Calculated properties

Q: What does HSE06 give for Cs2Fr3HBr4 [C2/m, monoclinic] (remark: doubtful: it includes the strain energy of another functional's geometry)?
A: The energy of mixing ΔE_mix (reference states: Fr5HBr4 and Cs5HBr4, both in space group I4/m) is 0.716 meV/atom.